DFT results

When Mn3Ga (space group P4mm) is calculated with DFT-r2SCAN, the 3d orbital population per Mn atom (occupied states) is 5.7, the normalized first moment of the occupied Mn 3d projected density of states about EF is -2.72 eV, the 4s orbital population per Ga atom (occupied states) is 1.4, the normalized first moment of the occupied Ga 4s projected density of states about EF is -7.12 eV, the 4p orbital population per Ga atom (occupied states) is 2.9 and the normalized first moment of the occupied Ga 4p projected density of states about EF is -3.26 eV.
We ran DFT-r2SCAN on AgAl3 (space group R-3m) and found that its 4d orbital population per Ag atom (occupied states) is 9.8, its normalized first moment of the occupied Ag 4d projected density of states about EF is -5.81 eV, its 3p orbital population per Al atom (occupied states) is 2.2 and its normalized first moment of the occupied Al 3p projected density of states about EF is -4.42 eV.
We ran r2SCAN+rVV10 on CaCd2Cl6 (space group R3) and found that its 4d orbital population per Cd atom (occupied states) is 10, its occupied Cd 4d band centre relative to the VBM is -6.38 eV, its 3p orbital population per Cl atom (occupied states) is 5.7 and its occupied Cl 3p band centre relative to the VBM is -1.19 eV.
We ran r2SCAN+rVV10 on C10H11ClN2O2S (space group P-1) and found that its 2p orbital population per C atom (occupied states) is 2.7, its occupied C 2p band centre relative to the VBM is -5.41 eV, its 1s orbital population per H atom (occupied states) is 0.7, its occupied H 1s band centre relative to the VBM is -6.12 eV, its 2p orbital population per O atom (occupied states) is 4.5 and its occupied O 2p band centre relative to the VBM is -4.61 eV.
When SrMg3Zn2 (space group C2/m) is calculated with DFT-r2SCAN, the 3d orbital population per Zn atom (occupied states) is 10 and the normalized first moment of the occupied Zn 3d projected density of states about EF is -7.34 eV.
When Ba5Al5Si (space group P-6m2) is calculated with DFT-r2SCAN, the 5p orbital population per Ba atom (occupied states) is 6.0, the normalized first moment of the occupied Ba 5p projected density of states about EF is -14.01 eV, the 3p orbital population per Al atom (occupied states) is 2.6, the normalized first moment of the occupied Al 3p projected density of states about EF is -2.15 eV, the 3p orbital population per Si atom (occupied states) is 4.1 and the normalized first moment of the occupied Si 3p projected density of states about EF is -0.77 eV.
When MnRuAs6 (space group C2/m) is calculated with DFT-r2SCAN, the 4p orbital population per As atom (occupied states) is 3.4 and the normalized first moment of the occupied As 4p projected density of states about EF is -3.58 eV.
We ran DFT-r2SCAN on Y3CSe (space group C2/c) and found that its 4d orbital population per Y atom (occupied states) is 1.9, its normalized first moment of the occupied Y 4d projected density of states about EF is -2.37 eV, its 2p orbital population per C atom (occupied states) is 3.4, its normalized first moment of the occupied C 2p projected density of states about EF is -2.14 eV, its 4p orbital population per Se atom (occupied states) is 4.6 and its normalized first moment of the occupied Se 4p projected density of states about EF is -4.58 eV.
When La2Pd2Cu15 (space group R-3m) is calculated with DFT-r2SCAN, the 3d orbital population per Cu atom (occupied states) is 9.8 and the normalized first moment of the occupied Cu 3d projected density of states about EF is -3.10 eV.
When orthorhombic barium bromide (space group Pnma) is calculated with r2SCAN+rVV10, the 5p orbital population per Ba atom (occupied states) is 6.0, the occupied Ba 5p band centre relative to the VBM is -11.18 eV, the 4p orbital population per Br atom (occupied states) is 5.8 and the occupied Br 4p band centre relative to the VBM is -1.13 eV.
When Th2OsInPb (space group P21/m) is calculated with DFT-r2SCAN, the 6p orbital population per Pb atom (occupied states) is 2.5 and the normalized first moment of the occupied Pb 6p projected density of states about EF is -2.24 eV.
When La2Rh3PtSn4 (space group P-4m2) is calculated with DFT-r2SCAN, the 5d orbital population per Pt atom (occupied states) is 9.0, the normalized first moment of the occupied Pt 5d projected density of states about EF is -3.53 eV, the 5s orbital population per Sn atom (occupied states) is 1.3, the normalized first moment of the occupied Sn 5s projected density of states about EF is -7.89 eV, the 5p orbital population per Sn atom (occupied states) is 2.6 and the normalized first moment of the occupied Sn 5p projected density of states about EF is -3.09 eV.